DFT results

| Compound | Space group | Theory | Result |
|---|---|---|---|
| NH4F-III | - | r2SCAN+rVV10 | minimum N–H interatomic distance 1.04 angstrom; minimum H–F interatomic distance 1.77 angstrom |
| cubic RbPbF3 | - | DFT-HSE06 | calculated minimum direct band gap 3.95 eV; calculated band gap including spin-orbit coupling 2.75 eV; calculated direct gap E_g,dir with spin-orbit coupling included 2.75 eV |
| Zr4MoIn3 | P4/mmm | DFT-r2SCAN | formation enthalpy -0.3 eV/atom |
| AgHg2PdF8 | P2/m | DFT-r2SCAN | effective hole mass 13° away from the [101] direction 1.6 m_e; effective hole mass 9° away from the [10−1] direction 19 m_e; hole effective mass along the b axis 23 m_e |
| Sc3NiPd2Ga3 | P-62m | DFT-r2SCAN | wavelength at the reflectance minimum 400 nm; reflectivity at the dip wavelength 46 % |
| ScTi2Ga4 | I4/mmm | DFT-r2SCAN | magnetic moment per atom 0.0 μB/atom |
| NH4GaF4 | I4/mcm | r2SCAN+rVV10 | average electron effective mass 0.52 m_e |
| YAg2Al2 | I4/mmm | DFT-r2SCAN | interband contribution to ε_2 at 3 eV 9.9; interband contribution to ε_2 at 5 eV 8.3 |